Calculated properties

When a Hf atom occupying an Al lattice site in Al3N4Y (Cm) (an ordered alloy, on the 2a site with 4 N neighbours at a mean 1.95 Å) is calculated with r2SCAN meta-GGA, the Q_Bader(Hf), q = +1 is 2.33 e.

When an As atom occupying an Al lattice site in corundum (Al2O3) is calculated with r2SCAN meta-GGA, the nearest-neighbour As–O distance, charge state +2 is 1.80 Å, the As dopant offset from the lattice site at q = +2 is 0.06 Å, the nearest-neighbour As–O distance, charge state -1 is 1.97 Å, the As dopant offset from the lattice site at q = -1 is 0.61 Å, the nearest-neighbour As–O distance, charge state -2 is 1.99 Å and the As dopant offset from the lattice site at q = -2 is 0.83 Å.

When a Na atom occupying a Si lattice site in 4H-CSi (4H polytype, quasi-cubic (k) Si site, charge -3, no free-carrier scattering, 1e20 defects/cm³) is calculated with HSE06 (partly with r2SCAN force constants) + T-matrix and Boltzmann transport (remark: the same calculation in r2SCAN missed its lab check on dopants that give free carriers; the defect's scattering is probably a little low; from a small supercell, whose images affect the defect strongly), the ⟨τph-def⁻¹⟩ at 2 THz (IFC perturbation only) is 0.26 ns⁻¹, the ⟨τph-def⁻¹⟩ at 3 THz (IFC perturbation only) is 1.5 ns⁻¹, the ⟨τph-def⁻¹⟩ at 4 THz (IFC perturbation only) is 7.3 ns⁻¹, the ⟨τph-def⁻¹⟩ at 6 THz (IFC perturbation only) is 310 ns⁻¹, the ⟨τph-def⁻¹⟩ at 8 THz (IFC perturbation only) is 100 ns⁻¹ and the ⟨τph-def⁻¹⟩ at 12 THz (IFC perturbation only) is 110 ns⁻¹.

We ran r2SCAN molecular dynamics on a recoiling N atom in AlN (P6_3mc) (wurtzite structure, bonded to 4 Al, 192-atom cell at 0 K, kicked about 3° off [11-20], 38° from pointing at a bonded neighbour, on a line that passes 0.2 Å from the N atom 3.1 Å ahead, one trajectory after a recoil of 20.6 eV) and found that its displacement of the primary knock-on atom from its lattice site at 2.7 fs is 0.45 Å, its displacement of the primary knock-on atom from its lattice site at 3.41 fs is 0.56 Å, its displacement of the primary knock-on atom from its lattice site at 5.75 fs is 0.88 Å, its displacement of the primary knock-on atom from its lattice site at 8.47 fs is 1.19 Å, its displacement of the primary knock-on atom from its lattice site at 12.34 fs is 1.58 Å and its displacement of the primary knock-on atom from its lattice site at 18.09 fs is 2.10 Å.

When a Si atom (in ClSi; bonded to Cl, and to 3 O of the surface) of the adsorbed product of the step O-H* + (O)2SiCl2* → (O)3SiCl* + HCl (earlier: SiCl4 binds at O-H and loses Cl as HCl, then the grafted group loses Cl as HCl to another O-H) on amorphous SiO2 surface with OH at an areal density of 4.1 nm⁻² (coverage 0.69 per nm²) is calculated with r2SCAN ΔSCF on r2SCAN+rVV10 geometries (remark: not checked against measurements; one small patch, and a learned potential made the glass; the surface is metastable, as it has a lower form; the product may have lower forms), the Si 2p3/2 core-level shift with respect to Si bound to 4 Cl atoms in gaseous SiCl4 is -1.01 eV, the initial-state Si 2p3/2 chemical shift referenced to Si bonded to 4 Cl atoms in the free SiCl4 molecule is -0.77 eV and the final-state relaxation contribution to the Si 2p3/2 chemical shift from silicon bonded to 4 chlorine atoms in the free SiCl4 molecule is -0.24 eV.

We ran ωB97X-D3(BJ) on gaseous AsHF (name: fluorohydridoarsenic) and found that its zero-point energy EZP is 0.232 eV.

We ran r2SCAN+rVV10 on a gain peak (mostly the O-H stretch of hydrogen-bonded OH bonded to two Hf; the higher in wavenumber of 2 such) in the infrared difference spectrum (after less before, reacting groups only, field normal to the surface, 20 cm-1 line width) of the step O-H* + HfI4 → O-HfI3* + HI on hydroxylated monoclinic HfO2(-111), with 2.3 terminal OH and 2.3 bridging OH per nm² (1.3 nm² cell) (remark: not checked against measurements; the product may have lower forms) and found that its IR intensity gained per cell (single-line equivalent at equal height) is 12 km/mol.

When the reaction Si-CH3 + HCl → Si-Cl + CH4 of one molecule with one Si-CH3 bond in organosilicate glass (SiCOH) with one methyl group to three Si (modelled as Si30C10O55H30) (at one 1.84 Å bond picked for a low transition state, with the attacked Si bonded to 3 O and 1 C, and the leaving C to 3 H and 1 Si at angles of 111°, 111° and 111° to the bond, in the product) is calculated with r2SCAN+rVV10 (remark: the glass is a bond-switching model), the Bader effective charge of the Si being attacked is 3.21 e and the net atomic charge of the molecule's Cl from Bader analysis is -0.77 e.

When an O atom (bonded to 1 In and 4 Zn at 1.91 to 2.31 Å) in amorphous In-Zn-O with In:Zn = 1:5 (defect-free, quenched sample 2) is calculated with r2SCAN meta-GGA (remark: such values missed their lab check; a learned potential made the glass), the ¹⁷O quadrupolar coupling constant C_Q is 2.52 MHz and the EFG tensor asymmetry is 0.66.

When a vacant Ge site in tetragonal GeO2 (charge -1, spin 1/2, about Cs symmetry, nucleus: Ge with 6 O at 1.85 to 1.93 Å, 2.7 Å from the atom with the most spin) is calculated with r2SCAN on HSE06 geometries (remark: the state is in doubt; the isotropic part lacks core polarization), the ⁷³Ge Fermi contact hyperfine interaction is 6.77 MHz and the uniaxial part (A∥ − A_iso)/2 of the Ge-73 hyperfine tensor is 0.13 MHz.

We ran r2SCAN meta-GGA on an O atom (bonded to 1 In, 2 Ga and 1 Zn; to 1 In and 2 Ga without the defect; 2.83 Å from the defect) at interstitial H (charge -1; as H on metal; nearest metals Ga at 1.6 Å, In at 2.9 Å, Zn at 2.9 Å, In at 3.1 Å and Zn at 3.1 Å) in underdense amorphous InGaZnO4 of density 4.75 g/cm³ (remark: such values missed their lab check; a learned potential made the glass; the structure isn't a minimum in HSE06; usually not the lowest form at this charge; includes a lasting rearrangement of the glass) and found that its ¹⁷O quadrupolar coupling constant C_Q is 3.49 MHz and its EFG tensor asymmetry is 0.58.

We ran rev-vdW-DF2 on CO2 adsorbed on Si-terminated tetragonal MoSi2(112) precovered with 12.1 O per nm² (1.24 nm² cell) (remark: this method missed its lab check on clean surfaces; the surface itself rearranges; the layer has a lower arrangement that the search missed; may include a further rebuilding of the surface; it binds differently on the clean surface) and found that its change in adsorption energy relative to the clean surface (positive = weaker binding) is 0.54 eV.